Simulation summary

monoclinic Al4 Co2 O12 Zn3 (C2/m, no. 12)
functional: r²SCAN+U
calculated band-gap energy: 3.03 eV

rhombohedral Bi1 In2 O6 Sc1 (R3, no. 146)
functional: DFT (r2SCAN)
calculated band-gap energy: 3.08 eV

monoclinic F11 Na1 Zn1 Zr2 (C2/m, no. 12)
functional: GW (G0W0@r²SCAN)
calculated band-gap energy: 10.58 eV

monoclinic Al1 Si2 Sr6 (C2/m, no. 12)
functional: DFT (r2SCAN)
calculated band-gap energy: 0.00 eV

monoclinic Au2 In1 La8 (C2/m, no. 12)
functional: DFT (r2SCAN)
calculated band-gap energy: 0.00 eV

rhombohedral Ba1 Ir1 Ni2 (R3m, no. 160)
functional: DFT (r2SCAN)
calculated band-gap energy: 0.00 eV

triclinic C₁₈H₃₆B₂₀Cu₂ (P1̄, no. 2)
functional: hybrid DFT (HSE06)
calculated band-gap energy: 4.33 eV

orthorhombic Ag3 Cl8 U1 (C222, no. 21)
functional: hybrid DFT (HSE06)
calculated band-gap energy: 2.42 eV